Computed values

r2SCAN+rVV10 run on YTeBr [Pmmn, orthorhombic] finished: net magnetization = 0.00 μB per atom
r2SCAN meta-GGA run on Be15Co8Hf6 [Fm-3m, cubic] finished: average volume per atom = 11.4 Å3/atom